Simulation summary

Compound	Symmetry	Theory	Remark	Result
MnAg3Au12	P4/mmm	r²SCAN	-	Au–Au nearest-neighbor distance 2.87 Å; minimum manganese–gold bond distance d_min 2.87 Å; minimum silver–gold bond distance d_min 2.91 Å
Mn2Mo	Fd-3m	r²SCAN	-	L* value 81; color coordinate a* 0.00; CIE b* 0.00; C* value in CIELAB color space 0.00
MgPaSbO6	P-31c	r²SCAN	-	r²SCAN bandgap excluding SOC 3.25 eV
UPtRbTe3	Cmcm	HSE06	-	computed VBM–CBM gap 0.00 eV
Al3Pt4La2Ge	P-4m2	r²SCAN	metallic, and in good metals electrons carry most of the heat	B/G ratio 6.05; speed of longitudinal sound waves 3.88 km s⁻¹; vt 1.43 km s⁻¹; average speed of sound 1.62 km s⁻¹; ΘD 180 K; theoretical minimum κL 0.52 W/(m·K)
Ga9In2Sr3	Immm	r²SCAN	-	wavelength of the reflectance dip 670 nm; reflectivity at the dip 59 %
ScPSe2S2	P-1	r²SCAN+rVV10	-	hole effective mass at 14° from the normal to the ac plane 0.54 m0; hole effective mass mh* at 20° to the [101] axis 4.0 m0; hole effective mass mh* at 23° from the (100) normal 6.2 m0
FeV3Nb2	P63/mmc	r²SCAN	-	ε2 at 3 eV excluding the intraband (Drude) term 20; ε2 at 5 eV excluding the intraband (Drude) term 12
RbAs4O6At	P6/mmm	r²SCAN+rVV10	-	basal-plane hole effective mass 0.61 m0; mh* along c 5.9 m0
Rh2YB	P6222	r²SCAN	-	absorption cross section per unit volume of a small sphere in water from 400 to 700 nm 14 μm²/μm³; absorption cross section per unit volume of a small sphere in water from 700 to 1350 nm 6.0 μm²/μm³
In7Ir4Ca3	C2/m	r²SCAN	-	minimum iridium–indium bond distance d_min 2.66 Å; minimum calcium–iridium bond distance d_min 3.13 Å
PdFe3As8	P2/m	r²SCAN	-	mean Bader effective charge QB of Fe 0.35 e; mean Bader effective charge QB of Pd -0.10 e; mean Bader effective charge QB of As -0.12 e